Computed values

We ran PBEsol on the (010) surface of Pd2ZrSi2 in Cmc2_1, #36 (11.2 Å film) and found that its D(E) averaged from about 0.2 eV below to about 0.2 eV above EF is 0.506 states/eV per atom.
When the (11-20) surface of Co3Ru5 in P3m1, #156 (5.3 Å film) is calculated with PBEsol, the work function is 4.57 eV.
We ran r2SCAN+SOC on a substitutional indium impurity at the aluminum site in AlTi3B4 in Pmmm, #47 (1 in 4) and found that its substitutional energy is 1.03 eV.
We ran r2SCAN on CdAg2GeS4 in Pmn2_1, #31 and found that its strong-absorption edge at α = 10 × 10⁴ cm⁻¹ is 2.743 eV, its optical reflectivity at a wavelength of 589 nm is 21.80 %, its optical constant n at 589 nm is 2.735, its absorption index k at 589 nm is 0.200, its optical constant n at 193 nm is 2.313 and its absorption index k at 193 nm is 1.554.
When HfTiSi in P-62m is calculated with WC (remark: doubtful: it includes the strain energy of another functional's geometry), the heat of formation is -0.79 eV/atom.
We ran r2SCAN on a neutral missing magnesium atom in Al2Au4ScMg in R-3m, #166 (32-atom cell) and found that its D(E) averaged from about 0.4 eV below to about 0.4 eV above EF is 0.369 states/eV per atom.
When Al3Ru4Mo in P4/mmm, #123 is calculated with LAK, the D(E) averaged from about 0.4 eV below to about 0.4 eV above EF is 0.356 states/eV per atom.
We ran LDA on the (100) surface of IrMgP in Pnma, #62 (9.5 Å film) and found that its work function is 4.44 eV.
We ran HSE06 on the (10-10) surface of RuY3Ba in P6_3/mmc, #194 (6.7 Å film) and found that its calculated band gap is 0.00 eV.
When the (010) surface of double perovskite PtLa2MgO6 (11.3 Å film) is calculated with MACE-MPA-0 (machine-learned potential), the surface energy per unit area is 1.22 J/m2.
We ran rVV10 on a 2D sheet of V2Pd3S8 in P-3m1, #164 (1 layer) and found that its ionization energy is 6.95 eV.
When a neutral Mo vacancy in HfMoAs in P31m (27-atom cell) is calculated with r2SCAN+D3(BJ), the D(E) averaged from about 0.4 eV below to about 0.4 eV above EF is 0.454 states/eV per atom.
When a substitutional ruthenium impurity at the antimony site (3-fold site) in Sb2AsS2 in C2/m, #12 (1 in 12) is calculated with MACE-MPA-0+D3(BJ) (machine-learned potential), the substitutional energy is 1.24 eV.
We ran HSE06 on the (110) surface of ScYN2 in I4_1/amd, #141 (6.6 Å film) and found that its ionization energy is 3.56 eV.
When Cr2NiB2 in Immm is calculated with r2SCAN, the heat of formation is -0.29 eV/atom.
When PdCsO6I in P312, #149 is calculated with MACE-MPA-0 (machine-learned potential), the frequency of the lowest Γ-point optical mode (negative values denote imaginary frequencies) is 14.14 cm⁻¹.
We ran PBEsol on a (10-11) slab of Y2La3 (about 9 Å thick ({733} on the underlying cubic axes)) and found that its work function is 3.12 eV.
We ran r2SCAN on the (110) surface of V3Se4 in C2/m, #12 (6.4 Å film) (remark: not the ground state) and found that its ionization energy is 5.08 eV.
When NiCrP in Pnma, #62 is calculated with PBEsol+DMFT (remark: not the ground state), the largest persistent d-electron local moment in the paramagnet is 1.526 μ_B, the largest equal-time local magnetic moment of any d shell is 2.462 μ_B and the ratio of the quasiparticle effective mass to the band mass is 2.817.
We ran PBEsol on a neutral Nb vacancy in NbAuAl in P-6m2 (36-atom cell, from the pure elements) and found that its E_form is 1.17 eV.
When a neutral Sn vacancy (site 3 of 3) in PbSn5Se6 in C2/m (36-atom cell, from the pure elements) is calculated with r2SCAN (remark: doubtful: the cells may differ in a second way, such as a distortion that only some of them made, so their differences needn't come from the stated change), the E_form is 0.51 eV.
When Cs3MnCl5 in I4/mcm is calculated with HSE06, the calculated largest gap near EF is 5.554 eV, the calculated HOMO-LUMO gap is 5.554 eV and the maximum site-projected spin moment is 4.452 μ_B.
We ran r2SCAN+SOC on a substitutional silver impurity at the titanium site (site 2 of 3) in Al2WTi3C2 in P3m1, #156 (1 in 12) and found that its D(E) averaged from about 0.4 eV below to about 0.4 eV above EF is 0.433 states/eV per atom.
We ran PBEsol+DMFT on MoVSe2Te2 in P3m1 and found that its largest persistent d-electron local moment in the paramagnet is 0.708 μ_B and its largest equal-time local magnetic moment of any d shell is 1.958 μ_B.